{"formula": "SnGe3", "sg": "P3m1", "xc": "DFT (PBE)", "unit cell dimension a [angstrom]": 4.219, "c [angstrom]": 6.972, "density [g/cm³]": 5.199, "average nearest-neighbor distance [angstrom]": 2.551}
{"formula": "PbSi4Ge5", "sg": "I-4m2", "xc": "PET-OMAD-S (machine-learned potential)", "remark": "without LO-TO splitting", "maximum zone-center phonon frequency (no LO-TO splitting) [1/cm]": 386}